Task: estimate the PW91 result for PbFCl-type LaOI (space group P4/nmm) (remark: doubtful).
Answer: hole mass (harmonic mean over directions) 0.774 m_e

Task: estimate the DFT-LDA result for Co2FeNi (space group P4/mmm).
Answer: net magnetic moment 1.52 μB per atom

Task: estimate the DFT-LDA result for SnGeS3Se (space group P1).
Answer: bulk modulus 24 GPa

Q: What does MACE-MPA-0 (machine-learned potential) give for Ag2BiPO6 (space group R3)?
A: The lowest optical phonon at the zone centre (negative if imaginary) is 52.24 cm⁻¹.

Task: estimate the r²SCAN result for GaInO3 (space group Cm) (-2.4% [010] uniaxial strain).
Answer: hole mass (harmonic mean over directions) 3.980 m_e

Q: What does GGA-PBEsol give for AsGa2P (space group P-4m2)?
A: The lattice constant a is 3.926 Å, the lattice constant c is 11.08 Å, the density is 4.774 g/cm³, the mean distance to the nearest neighbour is 2.395 Å, the shortest distance from As to its first shell of neighbours is 2.431 Å and the longest distance from As to its first shell of neighbours is 2.432 Å.

Task: estimate the revPBE result for Au3RbSe2 (space group P-3m1) (under biaxial strain of +3.6% in the (0001) plane).
Answer: mean electron effective mass 0.35 electron masses

Q: What does GGA-PBEsol give for HfMo4Zr (space group F-43m) (remark: without LO-TO splitting)?
A: The highest zone-center phonon frequency is 338 cm⁻¹.